Calculated properties

amorphous multicomponent oxide with In, Ga and Zn cations in a mole ratio of 1:2:1, Zn atom (neighbours O at 1.91, 1.94, 1.97 and 1.99 Å; nearest metal Ga at 2.85 Å), pristine structure from quench run 4 by LAK ΔSCF on r²SCAN geometries (remark: not checked against measurements; a learned potential made the glass) => Zn 2p XPS binding energy shift vs. the mean over Zn atoms in the defect-free film -0.26 eV
gas-phase dissociative ionization e⁻ + OsMe3 → OsMe2 + CH3⁺ + 2 e⁻ by r²SCAN-D4//ωB97X-D3(BJ) (remark: not checked against measurements) => thermochemical threshold at 0 K 12.74 eV
a-HfO2 with a surface OH coverage of 6.7 per nm², reaction MoO2Br2 → MoO2Br* + Br*, slab cell with a surface area of 1.19 nm² by r²SCAN+rVV10 (remark: not checked against measurements; one patch of a glass that a learned potential made; other bonds change too) => ΔE, separated reactants → adsorbed products -1.83 eV
a-HfO2/a-SiO2 MIM structure (TiN(001) electrodes, added O dose of 1.7 × 10¹⁴ atoms/cm²), Ti atom (bonded to 1 F at 1.98 Å and 5 N at 2.03 to 2.22 Å; bonded to the added F; in the electrode's outer plane against the amorphous HfO2) at interstitial F (1.8 Å into the amorphous HfO2 from the electrode's outer plane) in a stack by LAK ΔSCF on r²SCAN geometries (remark: atoms' shifts narrowly missed their lab check; one small model of the interface; includes a wider rearrangement of the stack) => EB(Ti 2p3/2) relative to EF, calibrated to one measured peak 455.24 eV, ΔEB(Ti 2p) relative to the electrode-interior average without the defect 0.24 eV
cleavage of hydrogen from surface-bound CH3NH, with CH3N and H both staying adsorbed, on Al3Ta(110) terminated by aluminum by harmonic transition-state theory on r²SCAN+rVV10//rev-vdW-DF2 (remark: the same calculation in rev-vdW-DF2 missed its lab check on barriers) => base-10 logarithm of the forward reaction rate constant in s⁻¹ at 200 °C -0.3, base-10 logarithm of the forward reaction rate constant in s⁻¹ at 300 °C 2.2, base-10 logarithm of the forward reaction rate constant in s⁻¹ at 400 °C 3.9, log10 of the backward rate constant in site⁻¹ s⁻¹ at 300 °C and unit coverages 4.9
gaseous CoO, name: cobalt monoxide by ωB97M-V without VV10//ωB97X-D3(BJ) (remark: not checked against measurements) => mean static electronic polarizability volume α′ 6.81 Å3
coincidence interface of Si-terminated NiSi2(111) with O-terminated α-quartz SiO2(0001), 7:4 heterointerface supercell, azimuthal angle 19.1°, misfit strain of 2.4% and 2.4% accommodated in SiO2 by r²SCAN+rVV10 (remark: not checked against measurements; an idealized interface; a lower structure may exist; the partner has distorted; the bare oxygen-rich face may have a lower form) => work of separation for cleavage within the NiSi2, with its interfacial layer left attached 3.10 J/m^2
reaction MoO2(CH3C(O)CC(CH3)O)(acac)* → MoO2(acac)* + CH3C(O)CC(CH3)O* on Mo(110), acac: acetylacetonate by harmonic transition-state theory on optB88-vdW//rev-vdW-DF2 (remark: the same calculation in rev-vdW-DF2 missed its lab check on barriers; the barrier may be too low, as DFT didn't follow the whole path; the barrier may be far too high, as the path may not begin at the reactant's lowest pose) => log10 of the backward rate constant in site⁻¹ s⁻¹ at 300 °C and unit coverages 0.7
amorphous InGaO_x (In/Ga = 1/5), O atom (bonded to 3 Ga at 1.86 to 2.18 Å), pristine structure from quench run 2 by HSE06 on r²SCAN geometries (remark: such values missed their lab check; a learned potential made the glass) => oxygen-17 quadrupolar coupling C_Q 5.11 MHz
aq. reaction producing SiH3(OH) + GeF4 from HF + GeF3(OSiH3), 1 M undissociated species in pure water, implicit solvent only by r²SCAN-D4/SMD//B3LYP-D4 (remark: checked against only a few measurements; the continuum hydrates HF too weakly) => reaction free energy at 25 °C -7.4 kJ/mol
bare W(110), reaction HfCpCl3 → Hf(C5H5)Cl2* + Cl* (HfCpCl3 = trichloro(cyclopentadienyl)hafnium) at a full inhibitor layer of (dimethylamino)trimethylsilane (bound by SiMe3(NMe2) → SiC5H14N* + ½ H2; 2.0 per nm²), less one molecule per cell,, 1.48 nm² cell by rev-vdW-DF2//r²SCAN+rVV10 (remark: not checked against measurements) => ΔE, separated reactants → adsorbed products -2.80 eV
zinc-blende GeSi, ruthenium-for-silicon substitution (RuSi), ordered structure, neutral defects at 1 × 10²⁰ cm⁻³, 300 K, RTA by PBEsol (partly with r²SCAN force constants) + T-matrix and Boltzmann transport (remark: the same calculation in r2SCAN missed its lab check; from a small supercell, whose images affect the defect strongly; the real, disordered material conducts heat much less well) => phonon frequency at 50% thermal conductivity accumulation 1.3 THz, cutoff phonon mean free path for 50% accumulation of κ_lat 720 nm
gas-phase dissociation Ru(EtCp)(CO) → Ru(CO) + EtCp by PBE0-D3(BJ)//ωB97X-D3(BJ) (remark: not checked against measurements) => BDE at 0 K 3.49 eV
TaSi2 [P6_222, hexagonal], substitutional V on the Ta site at a stacking fault on the (0001) plane, rigid-body shift (1/6)[2-1-10] by RPBE on r²SCAN geometries (remark: not checked against measurements) => segregation energy at the site closest to the fault plane (negative = bound) 0.173 eV, segregation energy at the lowest-energy site near the fault (negative = bound) 0.030 eV
free-standing wz-ZnO(0001) (bulk space group P6_3mc, thickness of 4 cation layers), bare, faces named by its polarization as cut by r²SCAN+rVV10 (remark: not checked against measurements; the film left that phase as it relaxed, and what it became depends on the search) => ⟨M–O⟩ bond length of 3-coordinated O at the positive polar (P⁺) termination 1.87 angstrom, average q_Bader of O bound to 3 cations (P+ face) -1.26 e
appearance of Cl⁺ from gaseous SiCl3(NiPr2) under electron impact (co-products: SiCl2(NiPr2) + 2 e⁻) by ωB97M-V//ωB97X-D3(BJ) (remark: not checked against measurements) => thermochemical threshold at 0 K 17.84 eV
single Si-for-Al substitution 2.1 Å under the mixed Al–Ni termination of NiAl(110) by r²SCAN+rVV10 on rescaled rev-vdW-DF2 geometries (remark: the same calculation in rev-vdW-DF2 missed its lab check on pure metals) => Si_Al defect formation energy with chemical potentials from solid Si and solid Al 0.19 eV, ΔE_seg (this site minus the equivalent site at 4.2 Å depth) -0.18 eV
clean (111) surface of copper in comparison with amorphous TiO2 bearing 4.1 OH per square nanometer, initial uptake of HfCl4 with no inhibitor, partial pressure of the precursor: 10 Pa by transition-state theory on optB88-vdW//r²SCAN+rVV10 (no better than guessing on published processes) (remark: r2SCAN+rVV10 missed its lab check on sticking probabilities; first steps on ideal surfaces, not a film's selectivity; one patch of a glass that a learned potential made; the limits are for a further step that takes 1 s or no time; this approach missed its lab check on selectivity; uptake on TiO2 may be too high) => lower bound on log10 of the ratio of uptake rates, Cu(111) to TiO2, at 150 °C -8.1, lower bound on log10 of the ratio of uptake rates, Cu(111) to TiO2, at 250 °C -9.6, lower bound on log10 of the ratio of uptake rates, Cu(111) to TiO2, at 350 °C -10.6, orders of magnitude by which uptake on Cu(111) is faster than on TiO2 at 150 °C, upper limit 0.0, orders of magnitude by which uptake on Cu(111) is faster than on TiO2 at 250 °C, upper limit 0.0, orders of magnitude by which uptake on Cu(111) is faster than on TiO2 at 350 °C, upper limit 0.0
reaction Al(C2H5)3* → Al(C2H5)2* + C2H5* on Al-terminated θ-CuAl2(001) precovered with 15.7 Al per nm², lateral cell area: 1.46 nm² by harmonic transition-state theory on r²SCAN+rVV10//rev-vdW-DF2 (remark: the same calculation in rev-vdW-DF2 missed its lab check on clean surfaces' barriers; the surface itself rearranges; no saddle, as the path falls straight to the products; may be too fast, as any rise to the separated fragments isn't counted) => base-10 logarithm of the forward reaction rate constant in s⁻¹ at 200 °C 12.7, base-10 logarithm of the forward reaction rate constant in s⁻¹ at 300 °C 12.7, base-10 logarithm of the forward reaction rate constant in s⁻¹ at 400 °C 12.7, log10 of the probability of reaction per surface impingement from the gas at 300 °C 0.0
a-Al2O3 with a surface OH coverage of 7.2 per nm², reaction O-H* + WCl5 → O-WCl4* + HCl at a full inhibitor layer of aniline (bound by aniline + OH* → C6H6N* + H2O; 4.5 per nm²), less one molecule per cell,, lateral cell area 1.11 nm², under 10 Pa of gas by transition-state theory on r²SCAN+rVV10 (remark: not checked against measurements; a surface atom is drawn up, over an unknown barrier; an unconfirmed saddle; one patch of a glass that a learned potential made; the slab has a lower form; with estimated vibrations) => log10(r_net / s⁻¹) per site at 250 °C, competing reactions neglected -13.1, log10(r_net / s⁻¹) per site at 400 °C, competing reactions neglected -10.3, log10(r_net / s⁻¹) per site at 550 °C, competing reactions neglected -8.5
Ti2CN [I4_1/amd, tetragonal], ruthenium at an interstitial site (Ru_i), ordered phase of the alloy by PBEsol on r²SCAN geometries (remark: not checked against measurements) => heat of solution of Ru from bulk ruthenium 8.90 eV
gas-phase electron-impact ion-pair formation e⁻ + (AlF3)2 → AlF3⁺ + AlF3⁻ + e⁻ by B2GP-PLYP-D3(BJ)//ωB97X-D3(BJ) (remark: not checked against measurements) => thermochemical threshold at 0 K 15.58 eV
W(110)/wz-Al0.67Sc0.33N(0001)/W(110) heterostructure under short-circuit conditions, 6-cation-layer monodomain film, minority cations ordered in zigzag chains, sharp interfaces, bcc W electrodes strained to the film lattice by RPBE on r²SCAN+rVV10 geometries (remark: the same calculation in HSE06 missed its lab check; the film is so thin that its interfaces distort its middle) => n-type Schottky barrier with polarisation pointing away from the interface 0.75 eV, φBn at the interface where P points from the film into the electrode 1.34 eV, p-type SBH (polarization away from the interface) 2.21 eV, φBp at the interface where P points from the film into the electrode 1.63 eV
low-density amorphous structure of InGaZnO4 at 5.24 grams per cubic centimetre, 13 O atoms (those within 4 Å of the defect) at an O vacancy holding one H (charge +1; as H on metal; the missing O was bonded to 1 In, 1 Ga and 1 Zn; nearest metals Zn at 1.8 Å, In at 2.0 Å, Ga at 2.8 Å, Zn at 3.0 Å and Zn at 3.3 Å) by r2SCAN (remark: not checked against measurements; a learned potential made the glass; the structure isn't a minimum in HSE06; without the cell's charged background, about 0.2 eV higher per unit of positive charge) => average O 1s XPS binding-energy shift (initial-state approximation, referenced to the same atoms without the defect) 0.06 eV